Cs2MgZnP2 [P-4m2] by PET-OMat-S (machine-learned potential) -> ΔE$_{f}$ -0.52 eV per atom
BeZnTe2 [P-4m2], -0.75% biaxial strain in the (001) plane by PET-OMat-S+D3(BJ) (machine-learned potential) -> E$_{strained}$ − E$_{unstrained}$ 0.651 meV atom⁻¹, mean in-plane stress (negative in compression) -0.583 GPa